First-principles data

Formula, Symmetry, System, Method, Result
Zn4B6O12S, I-43m, electrons, HSE06 + SOC, Seebeck coefficient at 600 K (doping 1e+18 per cm³) -498 μV/K; Seebeck coefficient at 600 K (doping 1e+19 per cm³) -302 μV/K; Seebeck coefficient at 600 K (doping 1e+20 per cm³) -128 μV/K
Ca4 S1 Se1 Te2, No. 10, holes, r²SCAN + SOC, Seebeck coefficient at 600 K (doping 1e+18 per cm³) 496 μV/K; Seebeck coefficient at 600 K (doping 1e+19 per cm³) 302 μV/K; Seebeck coefficient at 600 K (doping 1e+20 per cm³) 138 μV/K; Seebeck coefficient at 600 K (doping 1e+21 per cm³) 59 μV/K